First-principles data

compound, symmetry, functional, remark, formation energy [eV atom⁻¹]
Nb1 O4 Ti1, No. 119, DFT (r2SCAN), doubtful: it includes the strain energy of another functional's geometry, -3.0
Ga1 N6 Sc5, No. 12, DFT (r2SCAN), doubtful: it includes the strain energy of another functional's geometry, -1.8
C2 Hf1 Ti1, No. 59, DFT-PBEsol, doubtful: it includes the strain energy of another functional's geometry, -0.9
Pt1 Se4 W1, No. 164, rev-vdW-DF2, -, -0.3
Ga1 Ge2 Si1, No. 3, PET-OMat-S (machine-learned potential), -, 0.3
C3 Si3 Ta5 Ti1, No. 8, DFT-PBE, doubtful: it includes the strain energy of another functional's geometry, -0.4
Au1 Bi1 Cl1 N1, No. 160, DFT (LDA), -, 0.2
Ca1 Hf1 O6 Sn1 Ti1, No. 216, DFT-PBEsol, -, -2.8